Calculations on the (01-13) surface of Hf3MnFe8 (space group P3m1) with r2SCAN meta-GGA yield a specific surface energy of 2.50 J/m².

Calculations on an AgCuAl2Se4(211) slab (space group I-4, No. 82) with r2SCAN meta-GGA yield a specific surface energy of 0.51 J/m².

Calculations on a Ni2FeSbO6(0001) slab (space group R3, No. 146) with r2SCAN+U yield a specific surface energy of 1.30 J/m².

Calculations on the (010) surface of Zn8WTe7O32 (space group C2) with r2SCAN meta-GGA yield a specific surface energy of 0.69 J/m².

With r2SCAN meta-GGA, we obtain for the (111) surface of ScHfSi2 (space group Amm2) a specific surface energy of 1.49 J/m².

With r2SCAN+rVV10, we obtain for an Ag5Hg(151) slab (space group Cmmm, No. 65) a specific surface energy of 1.16 J/m².

With r2SCAN meta-GGA, we obtain for the (21-30) surface of LaNi2Rh3 (space group P6/mmm) (no spin) a specific surface energy of 2.00 J/m².

With r2SCAN meta-GGA, we obtain for a TbSnGe(151) slab (space group Cmcm, No. 63) a specific surface energy of 0.90 J/m².

With r2SCAN meta-GGA, we obtain for a Ti6AlC4(130) slab (space group Cmcm, No. 63) a specific surface energy of 1.93 J/m².

Calculations on a Ca6GeO8(100) slab (space group Fm-3m, No. 225) with r2SCAN meta-GGA yield a specific surface energy of 0.68 J/m².

Calculations on the (10-1) surface of Zr24P8H (space group P2) with r2SCAN+rVV10 yield a specific surface energy of 2.04 J/m².

With r2SCAN+rVV10, we obtain for a Pb7CdTi12O32(001) slab (space group Cm, No. 8) a specific surface energy of 0.29 J/m².

With r2SCAN meta-GGA, we obtain for a Ta3O6N(010) slab (space group Cm, No. 8) a specific surface energy of 1.11 J/m².

Calculations on an Ir3InGa2(0001) slab (space group P-3m1, No. 164) with r2SCAN meta-GGA yield a specific surface energy of 1.24 J/m².

Calculations on an Ag2ZnSiTe4(001) slab (space group I-42m, No. 121) with r2SCAN+rVV10 (remark: may be polar) yield a specific surface energy of 0.92 J/m².

With r2SCAN+rVV10, we obtain for a Sc2OsZn(331) slab (space group Fm-3m, No. 225) a specific surface energy of 1.93 J/m².

Calculations on a TiMn8Ni9Al18(110) slab (space group C2/m, No. 12) with r2SCAN meta-GGA yield a specific surface energy of 1.97 J/m².

With r2SCAN meta-GGA, we obtain for a LiScTe2(10-13) slab (space group P-3m1, No. 164) a specific surface energy of 0.38 J/m².

With r2SCAN+rVV10, we obtain for an YbAgS2(001) slab (space group I4_1/amd, No. 141) a specific surface energy of 0.62 J/m².

With r2SCAN meta-GGA, we obtain for an Al32Sb16P15N(121) slab (space group I-4, No. 82) a specific surface energy of 0.88 J/m².

Calculations on a LaPd(010) slab (space group Cmcm, No. 63) with r2SCAN meta-GGA yield a specific surface energy of 0.76 J/m².

With r2SCAN meta-GGA, we obtain for a Cu2CdSnTe2S2(111) slab (space group C2, No. 5) (remark: may be polar) a specific surface energy of 0.39 J/m².

Calculations on the (100) surface of La4Ge2Bi (space group I-42d) with r2SCAN+rVV10 (remark: perhaps lowered by a distortion) yield a specific surface energy of 1.02 J/m².

Calculations on the (113) surface of Ba4Ti3O10 (space group Cmce) with r2SCAN+rVV10 yield a specific surface energy of 1.00 J/m².